Calculated properties

## amorphous WO<sub>3</sub> with 4.1 OH/nm² (model of the native oxide on W), HfCl4 adsorbed on a full inhibitor layer of (dimethylamino)trimethylsilane (bound by SiMe3(NMe2) + H* → SiC3H9* + C2H7N; 2.7 per nm²), less one molecule per cell,, 1.46 nm² supercell
transition-state theory on HSE06-D3(BJ)//r2SCAN+rVV10 results
remark: not checked against measurements; one patch of a glass that a learned potential made; with estimated vibrations
Arrhenius activation energy for molecular desorption (250 °C): 1.22 eV
log10 of the rate coefficient for molecular desorption in s⁻¹ at 150 °C: 3.1
log10 of the rate coefficient for molecular desorption in s⁻¹ at 250 °C: 5.9
log10 of the rate coefficient for molecular desorption in s⁻¹ at 350 °C: 7.8

## a-InGaZnO (In:Ga:Zn = 3:1:1), O atom (bonded to 3 In and 1 Ga at 1.94 to 2.30 Å), melt-quench model no. 2, without defects
LAK on r2SCAN geometries results
remark: such values missed their lab check; a learned potential made the glass
¹⁷O QCC (C_Q): 2.09 MHz

## Sr + Tc system (two neutral atoms in free space), lowest-lying state found, measured from the free-atom dissociation limit
scalar-relativistic CCSD(T) results
remark: not checked against measurements
V(r = 1.6 Å): 12.05 eV
V(r = 1.8 Å): 4.533 eV

## gas-phase dissociative ionization e⁻ + Ti(NEt2) → Ti⁺ + NEt2 + 2 e⁻
ωB97M-V//ωB97X-D3(BJ) results
remark: not checked against measurements; unsure, as CCSD(T) disagrees; a ground state's spin is unsure
0 K thermochemical threshold energy: 9.26 eV

## β-Si3N4 in P63/m, Al on Si's site next to a vacancy of N, charge 0, on the N site with 3 Si at 1.73 Å, atom: N with 2 Si at 1.69 to 1.70 Å and 1 Al at 1.81 Å, 1.8 Å from the defect
DFT-r2SCAN results
remark: the vacancy's electrons may be shared out unevenly
ground-state Bader charge of N: -2.32 e
Bader charge difference Δq of N (defective minus pristine crystal): -0.01 e

## wurtzite gallium(III) nitride, K on the Ga site (K<sub>Ga</sub>), defects of charge -2 at 1 × 10²⁰ cm⁻³, no scattering by free electrons or holes
PBEsol (partly with r2SCAN force constants) + T-matrix and Boltzmann transport results
remark: the same calculation in r2SCAN missed its lab check on dopants that give free carriers; the defect's scattering is probably a little low
in-plane (⊥ c) lattice thermal conductivity at 300 K: 92.3 W m-1 K-1
c-axis lattice thermal conductivity κ<sub>L</sub> at 300 K: 88.5 W m-1 K-1

## reaction Ir(acac)(CO)* → Ir(acac)* + CO* on Ir(211), acac: acetylacetonate
harmonic transition-state theory on optB88-vdW//rev-vdW-DF2 results
remark: the same calculation in rev-vdW-DF2 missed its lab check on barriers
log₁₀ of the forward rate constant k<sub>f</sub> (s⁻¹) at 200 °C: 11.3
log₁₀ of the forward rate constant k<sub>f</sub> (s⁻¹) at 300 °C: 11.6
log₁₀ of the forward rate constant k<sub>f</sub> (s⁻¹) at 400 °C: 11.8
log10 of the reverse reaction rate per site in s⁻¹ at unit coverages and 300 °C: 8.7

## zinc-blende GeSi in F-43m, Pb on Ge's site, ordered model, neutral, 1e20 defects/cm³
PBEsol (partly with r2SCAN force constants) + T-matrix and Boltzmann transport results
remark: the same calculation in r2SCAN missed its lab check; the real, disordered material conducts heat much less well
κ<sub>L</sub> at 200 K: 54.6 W m-1 K-1
κ<sub>L</sub> at 400 K: 32.7 W m-1 K-1
κ<sub>L</sub> at 600 K: 24.1 W m-1 K-1

## bare Ru(0001), N atom (in C10H24N3W; bonded to C and W, and to Ru of the surface; one of 2 alike) of reacted W(NtBu)2(NMe2)2 (split into C10H24N3W (on Ru) and C2H6N (on Ru)), coverage 0.63 per nm²
RPBE ΔSCF on r2SCAN+rVV10 geometries results
remark: not checked against measurements; other products may be lower
core-level N 1s binding-energy shift (relative to N bonded to C and W in gaseous W(NtBu)2(NMe2)2, after adding the adsorbate-free surface's work function): -0.06 eV

## HfO<sub>2</sub> (hafnium dioxide) in P2<sub>1</sub>/c, baddeleyite, a < b < c, β = 100°, compressive load ∥ [100], other σ<sub>ij</sub> = 0
RPBE results
remark: not checked against measurements
first-peak true compressive stress of the perfect crystal: 18.1 GPa
compressive engineering strain at peak stress: 12 %

## SrTiO<sub>3</sub> in the amorphous state, reaction Sr-O + H2O → Sr-OH + H-O of one molecule with one Sr-O bond, at one 2.41 Å bond picked for a low product, with the attacked Sr bonded to 7 O, and the leaving O to 1 Ti and 3 Sr at angles of 98°, 112° and 116° to the bond, in the product
r2SCAN+rVV10 results
remark: a learned potential made the glass; other bonds change too; the attacked bond doesn't fully break
Sr–O distance (attacked atom to leaving atom): 2.59 Å
d(Sr–O) between the attacked atom and the O from the molecule: 2.32 Å
interatomic distance between the reacting molecule's O and the migrating H: 4.04 Å
distance of the transferred hydrogen atom from the leaving oxygen atom: 0.98 Å

## ordered Hf<sub>0.5</sub>Zr<sub>0.5</sub>O<sub>2</sub> in Pc, Al on the Hf site (Al<sub>Hf</sub>), polar orthorhombic phase, Hf and Zr in alternate (001) planes, charge 0, spin 1/2, about C1 symmetry, nucleus: O with 1 Al at 1.97 Å, 1 Zr at 2.40 Å and 1 Hf at 2.44 Å, with the most spin
DD-PBE0 on HSE06 geometries results
remark: a lower, rearranged state exists
isotropic hyperfine parameter a for ¹⁷O: -45.5 MHz
A<sub>dip</sub>(¹⁷O) (A∥ = A<sub>iso</sub> + 2A_dip): -120 MHz
eQV_zz/h at the ¹⁷O nucleus: -12.9 MHz
integrated spin magnetization in the atom's Voronoi volume: 0.799 electrons